First-principles data

When Ga-site Cd (CdGa) in ordered In₀.₅Ga₀.₅AlO₃ (R3, #146) (site fraction 1/4) is calculated with SevenNet-l3i5 (machine-learned potential), the substitution energy is 3.21 eV.
We ran mBJ on N substituting for O (next to 2 Hf and 1 Sn) in HfSnO4 (Cmmm) (under -0.8% of biaxial strain in the (010) plane ({110} on the underlying tetragonal axes), 25% N) (remark: doubtful) and found that its theoretical widest gap near the Fermi level is 3.129 eV.
We ran PBEsol+D3(BJ) on the ordered Al₀.₇₅In₀.₂₅As₀.₂₅Sb₀.₇₅(11-20) surface (R3m, #160) (film thickness 13.0 Å) and found that its theoretical band gap is 0.34 eV.
We ran PET-OMAD-S (machine-learned potential) on a neutral Ta-on-Al antisite (TaAl) (site 2 of 6) in TiTa₂NbAl₁₂ (Pmmm, #47) (32-atom host supercell, chemical potentials taken from the elemental phases) and found that its formation energy is 0.91 eV.